Compound; Symmetry; Case; Functional; Remark; Result
orthorhombic GeN2Zn; -; +2% uniaxial strain along [100]; r²SCAN; -; "distance from zinc to the furthest atom in its first coordination sphere 2.057 Å; average transverse strain -0.485 %"
CaCdS4Zn2; Amm2; +0.75% uniaxial strain along [100]; r²SCAN; -; "distance from zinc to the furthest atom in its first coordination sphere 2.407 Å; average transverse strain -0.230 %"
AlBiO6Zn2; R3; -1% biaxial strain in the (11-20) plane; r²SCAN; doubtful: the result may have an error that comes from the set-up or the analysis; distance from zinc to the furthest atom in its first coordination sphere 2.270 Å
Mg2Zn3Se4Te; Imm2; -; r²SCAN; -; distance from zinc to the furthest atom in its first coordination sphere 2.611 Å